First-principles data

Within DD-r²SCAN, a nitrogen substitutional on oxygen next to a zirconium substitutional on silicon in quartz (silica) [P3_221] (lowest-energy structure taken separately for each charge) (remark: depends on the cell's size; not checked against measurements) is found to have a pressure coefficient of the transition level's height above the valence band (+2/+1) of 62 meV/GPa and a pressure coefficient of the transition level's depth below the conduction band (+2/+1) of 67 meV/GPa.